orthorhombic Hf₂Sb [Pnnm] was studied in r2SCAN meta-GGA, where its shear modulus equals 60 GPa and its Young's modulus of elasticity equals 154 GPa.